ωB97M-V//ωB97X-D3(BJ) run on silylation channel of the gas-phase InCl3 + SiH4 reaction leading to In(SiH3)Cl2 + HCl (remark: not checked against measurements) finished: enthalpy of the singlet transition state relative to the separated reactants at 298 K = 142.7 kJ mol⁻¹
r2SCAN-D4//ωB97X-D3(BJ) run on the gas-phase protolysis TaF5 + N2H4 → Ta(NH2NH)F4 + HF (remark: the same calculation in ωB97M-V missed its lab check on activation energies; the saddle lies below the separated products) finished: enthalpy of the singlet transition state relative to the separated reactants at 298 K = 1.1 kJ mol⁻¹